Computed values

rhombohedral In3SeS3 [R3m], wavelength: 555, thickness: 200 by PBEsol, from the optical spectrum → plasma energy of the free electrons 3.42 eV
orthorhombic Nb4CN2 [Cmmm] by DFT (r2SCAN) → net moment 0.0 μB per atom
hexagonal Sc4SiB4S [P-6m2] by DFT (r2SCAN) → bulk modulus 143 GPa
ZrAuIn [F-43m], temperature: 300 by DFT (r2SCAN) → lattice thermal conductivity in its best direction at 300 K by the Boltzmann equation in r2SCAN 12.75 W/(m K), mean lattice thermal conductivity with one isotope of each element at 300 K by the Boltzmann equation in r2SCAN 12.86 W/(m K), share of the heat-carrying phonons' scattering that is by four-phonon collisions at 300 K by the Boltzmann equation in r2SCAN 5.7 %, free path beyond which half of the heat is carried at 300 K by the Boltzmann equation in r2SCAN 72.2 nm, lattice thermal conductivity along a at 300 K by the Boltzmann equation in r2SCAN 12.75 W/(m K), lattice thermal conductivity along b at 300 K by the Boltzmann equation in r2SCAN 12.75 W/(m K)
Sc2TiB4N [R3m] by DFT (r2SCAN) → volume 10 Å³ per atom
tetragonal InHg2LiS4 [I-42m] by hybrid DFT (HSE06) → calculated least direct gap 1.77 eV, calculated band gap with spin-orbit coupling 1.76 eV, density 5.55 g/cm³, energy above competing phases 2 meV/atom
cubic Al4Sb3As(311) surface [P-43m] by r2SCAN+rVV10 → surface energy 0.9 J/m²
WO2(SeO3) [P21/m] by hybrid DFT (HSE06) → calculated band gap 3.3 eV